Simulation summary

BiSbO<sub>3</sub> (P2<sub>1</sub>/c, no. 14) by r²SCAN+rVV10 => heat of formation -1.41 eV per atom
Nb<sub>2</sub>MoO<sub>7</sub> (I-4m2, no. 119) by r²SCAN => heat of formation -2.56 eV per atom
Ba3Cu2Te (P3m1) by r²SCAN => heat of formation -0.65 eV per atom
wurtzite-stannite Cu<sub>2</sub>HgGeS<sub>4</sub> (Pmn2<sub>1</sub>, no. 31) by r²SCAN => heat of formation -0.38 eV per atom
Ba<sub>2</sub>Pb (P4<sub>2</sub>/mnm, no. 136) by rev-vdW-DF2 => heat of formation -0.34 eV per atom; vs expt.: Ba2Pb (Pnma): formation enthalpy -201 kJ/mol
In<sub>2</sub>IBr (Pmmn, no. 59) by r²SCAN+rVV10 => heat of formation -0.63 eV per atom
YbNiAl<sub>4</sub> (Cmcm, no. 63) by r²SCAN => heat of formation -0.53 eV per atom
Au<sub>3</sub>Bi (Pm-3n, no. 223) by r²SCAN => heat of formation 0.18 eV per atom
CaLaH<sub>5</sub> (R-3m, no. 166) by r²SCAN => heat of formation -0.65 eV per atom
ScMgCuAsP (P3m1, no. 156) by r²SCAN => heat of formation -0.89 eV per atom
LaZn<sub>2</sub>Tl<sub>2</sub> (I4/mmm, no. 139) by r²SCAN => heat of formation -0.31 eV per atom
LaAu4 (I4/mmm) by r²SCAN => heat of formation -0.63 eV per atom
LiCaBi (Pnma, no. 62) by r²SCAN => heat of formation -0.97 eV per atom
Nb<sub>3</sub>As (I-4, no. 82) by r²SCAN => heat of formation -0.49 eV per atom
LaYCF (P-3m1, no. 164) by r²SCAN => heat of formation -1.73 eV per atom
LiMoSe2 (P-1) by r²SCAN => heat of formation -0.91 eV per atom
Li2Sb (P-62c) by r²SCAN => heat of formation -0.67 eV per atom
BaSrI<sub>2</sub>F<sub>2</sub> (P4mm, no. 99) by rev-vdW-DF2 => heat of formation -2.98 eV per atom
Nb<sub>9</sub>S (P4/mmm, no. 123), no spin by r²SCAN => heat of formation -0.12 eV per atom
HfWSi (P-62m, no. 189) by rev-vdW-DF2 => heat of formation -0.50 eV per atom
HfNF (P2<sub>1</sub>/c, no. 14) by HSE06 => heat of formation -2.70 eV per atom
YCl<sub>3</sub> (P6<sub>3</sub>/mmc, no. 194) by HSE06+D3 => heat of formation -2.50 eV per atom; vs expt.: YCl3 (monoclinic, C2/m): formation enthalpy -2.591 eV/atom (298 K)
ZrNbAs (I4/mmm) by r²SCAN+rVV10 => heat of formation -0.98 eV per atom
BaAc<sub>2</sub>PtO<sub>5</sub> (Pnma, no. 62) by r²SCAN => heat of formation -2.80 eV per atom
LiBaH3 (Pm-3m) by rev-vdW-DF2 => heat of formation -0.60 eV per atom
Ir5PtBe4 (P4/mmm) by r²SCAN => heat of formation -0.52 eV per atom
Cs2AuBi (Cmcm) by r²SCAN+rVV10 => heat of formation -0.54 eV per atom
Na<sub>4</sub>TiS<sub>4</sub> (Pnma, no. 62) by r²SCAN+rVV10 => heat of formation -1.43 eV per atom
CaNb<sub>2</sub>O<sub>4</sub> (Pbcm, no. 57) by r²SCAN => heat of formation -2.93 eV per atom
LiBaHS (P4/nmm, no. 129) by r²SCAN => heat of formation -1.43 eV per atom
Th2FeSi3 (P6/mmm) by r²SCAN => heat of formation -0.68 eV per atom
Cs<sub>3</sub>CoCl<sub>6</sub> (Fm-3m, no. 225) by r²SCAN+rVV10 => heat of formation -1.78 eV per atom